First-principles data

When an ordered alloy with N on 1 of 8 P sites in InP in F-43m (neutral In8P7N cell of symmetry F-43m, in tension along [111], other stresses relaxed) is calculated with HSE06 on r2SCAN geometries (remark: on a coarse k-mesh that may miss the band edges), the band gap (from the highest filled to the lowest empty level, so zero if the guest adds carriers, at r2SCAN's highest stress) is 0.00 eV.

We ran DFT (r2SCAN) on cleavage on the (10-11) plane of LiTaO3 in R3c, no. 161 (LiNbO3-type structure, a corrugated cut whose sides interlock by 0.60 Å, with O outermost on both sides) (remark: this cut was chosen for its relaxed work, and a flat one may break fewer bonds; on a k-mesh that may miss the band edges) and found that its calculated band gap (at a rigid opening of 0.15 Å) is 4.15 eV, its calculated band gap (at a rigid opening of 0.3 Å) is 3.79 eV, its calculated band gap (at a rigid opening of 0.45 Å) is 3.45 eV, its calculated band gap (at a rigid opening of 0.6 Å) is 3.15 eV, its calculated band gap (at a rigid opening of 0.66 Å) is 3.05 eV and its calculated band gap (at a rigid opening of 0.8 Å) is 2.86 eV.

We ran DFT (r2SCAN) on cleavage on the (010) plane of Ga2O3 in C2/m, no. 12 (β-gallia-type structure, axes b < c < a, β = 104°, cut between atomic planes 1.52 Å apart, with Ga and O outermost on both sides) (remark: on a k-mesh that may miss the band edges) and found that its calculated band gap (at a rigid opening of 1.4 Å) is 0.53 eV, its calculated band gap (at a rigid opening of 1.9 Å) is 0.18 eV, its calculated band gap (at a rigid opening of 2.6 Å) is 0.07 eV and its calculated band gap (at a rigid opening of 3.6 Å) is 0.06 eV.

When BAs in F-43m (in tension along [221], other stresses relaxed) is calculated with DFT (r2SCAN) (remark: on a k-mesh that may miss the band edges), the calculated band gap (at 12.5% tensile strain) is 0.17 eV, the calculated band gap (at 15% tensile strain) is 0.12 eV, the calculated band gap (at 17.5% tensile strain) is 0.25 eV and the calculated band gap (at 20% tensile strain) is 0.45 eV.

When cleavage on the (111) plane of PbTe in Fm-3m, no. 225 (cut between atomic planes 1.89 Å apart, with Te outermost on one side and Pb on the other) is calculated with DFT (r2SCAN) (remark: on a k-mesh that may miss the band edges), the calculated band gap (at a rigid opening of 0.15 Å) is 1.06 eV, the calculated band gap (at a rigid opening of 0.3 Å) is 1.02 eV, the calculated band gap (at a rigid opening of 0.45 Å) is 0.96 eV, the calculated band gap (at a rigid opening of 0.6 Å) is 0.89 eV, the calculated band gap (at a rigid opening of 0.8 Å) is 0.75 eV and the calculated band gap (at a rigid opening of 0.97 Å) is 0.55 eV.

When cleavage on the (100) plane of CaO in Fm-3m, no. 225 (cut between atomic planes 2.40 Å apart, with Ca and O outermost on both sides) is calculated with DFT (r2SCAN) (remark: on a k-mesh that may miss the band edges), the calculated band gap (at a rigid opening of 1.4 Å) is 3.79 eV, the calculated band gap (at a rigid opening of 1.9 Å) is 3.39 eV, the calculated band gap (at a rigid opening of 2.6 Å) is 3.11 eV and the calculated band gap (at a rigid opening of 3.6 Å) is 3.04 eV.

We ran DFT (r2SCAN) on cleavage through a sheet of interstitial Fe in the (111) plane of Si in Fd-3m, no. 227 (1.95 Fe per nm² or 1 per 4 primitive cells of the plane, neutral cell, cut between atomic planes 2.36 Å apart) (remark: on a k-mesh that may miss the band edges) and found that its calculated band gap (at a rigid opening of 0.25 Å) is 0.22 eV, its calculated band gap (at a rigid opening of 0.45 Å) is 0.21 eV, its calculated band gap (at a rigid opening of 0.53 Å) is 0.21 eV, its calculated band gap (at a rigid opening of 0.65 Å) is 0.22 eV, its calculated band gap (at a rigid opening of 0.9 Å) is 0.22 eV and its calculated band gap (at a rigid opening of 1.4 Å) is 0.26 eV.

When an ordered alloy with Si on 1 of 16 Ge sites in Ge in Fd-3m, no. 227 (neutral Ge15Si cell of symmetry R3m, in tension along [111], other stresses relaxed) is calculated with HSE06 on r2SCAN geometries (remark: on a coarse k-mesh that may miss the band edges), the band gap (from the highest filled to the lowest empty level, so zero if the guest adds carriers, at r2SCAN's highest stress) is 0.00 eV.

When InAs in F-43m, no. 216 (under a constant hydrostatic pressure of 8 GPa, in tension along [111], other stresses relaxed, stress and strain counted from the hydrostatic state) is calculated with DFT (r2SCAN) (remark: on a k-mesh that may miss the band edges), the calculated band gap (at 27.5% tensile strain) is 0.00 eV and the calculated band gap (at 30% tensile strain) is 0.00 eV.

When GaSb in F-43m, no. 216 (in hydrostatic tension) is calculated with DFT (r2SCAN) (remark: on a k-mesh that may miss the band edges), the calculated band gap (at 10% mean linear strain) is 0.00 eV, the calculated band gap (at 12% mean linear strain) is 0.00 eV, the calculated band gap (at 14% mean linear strain) is 0.00 eV, the calculated band gap (at 16% mean linear strain) is 0.00 eV and the calculated band gap (at 18% mean linear strain) is 0.00 eV.

When cleavage on the (111) plane of CdS in F-43m (cut between atomic planes 2.54 Å apart, with Cd outermost on one side and S on the other) is calculated with DFT (r2SCAN) (remark: on a k-mesh that may miss the band edges), the calculated band gap (at a rigid opening of 1.4 Å) is 0.00 eV, the calculated band gap (at a rigid opening of 1.9 Å) is 0.00 eV, the calculated band gap (at a rigid opening of 2.6 Å) is 0.00 eV and the calculated band gap (at a rigid opening of 3.6 Å) is 0.00 eV.

We ran HSE06 on r2SCAN geometries on SrF2 in Fm-3m, no. 225 (fluorite-type structure, in shear on (001) along [100], other stresses relaxed) (remark: past the first instability in r2SCAN; on a coarse k-mesh that may miss the band edges) and found that its band gap (at r2SCAN's highest stress) is 7.95 eV.